Calculated properties

* TiNb2Ru3 in P-3m1, (10-10) surface, 11.4 Å film: r²SCAN+D3(BJ) work function φ 3.89 eV
* rhombohedral Sc2In2GaN5 in R3m: DFT-HSE06 calculated width of the largest electronic gap close to E_F 2.978 eV, calculated energy gap between occupied and unoccupied states 2.978 eV
* tetragonal Nb5Mo4 in I4/mmm, (100) surface, 14.4 Å thick layer: DFT-PBEsol work function φ 3.99 eV
* FeNi3P2 in C2/c, (110) surface, 13.5 Å film: DFT-PBEsol work function φ 4.87 eV
* HfZrCuSi4, film, in (001) orientation,, ≈7-Å-thick layer with the outermost Cu substituted by Ag, indices in the ordered crystal's lattice basis: DFT-HSE06 density of electronic states g(E) within roughly 0.2 eV on either side of the Fermi level 0.248 states/eV per atom
* orthorhombic Au4InSn2 in Pbam, (010) surface, 10.4 Å thick layer: DFT (LDA) work function φ 4.53 eV
* trigonal W3MoSi2C6 in P3m1, neutral W vacancy defect (site 2 of 3), 48-atom host supercell: DFT-r2SCAN density of electronic states g(E) within roughly 0.4 eV on either side of the Fermi level 0.393 states/eV per atom
* monoclinic InGa3Al2As6 in Pm: DFT-HSE06 lattice parameter a 7.045 Å, unit-cell edge length b 4.069 Å, c 9.966 Å
* Ag2PbBr4 in C2/m, (110) surface, 4.2 Å film: HSE03 conduction band minimum below the vacuum level 4.48 eV
* trigonal MgZn3S4 in P3m1, Cl substitutional on S (site 7 of 8), on 1 of 24 sublattice sites: DFT-PBEsol (remark: doubtful) total spin moment m_s of the cell 0.365 μ_B, highest spin moment of any atom 0.010 μ_B
* monoclinic FePt3Ga in C2/c, (001) surface, 4.4 Å thick layer: DFT-r2SCAN density of electronic states g(E) within roughly 0.2 eV on either side of the Fermi level 0.435 states/eV per atom, spin polarization P close to the Fermi level -26.87 %, highest spin moment of any atom 3.576 μ_B
* orthorhombic Li3Si in Immm: DFT-PBEsol density of electronic states g(E) within roughly 0.4 eV on either side of the Fermi level 0.333 states/eV per atom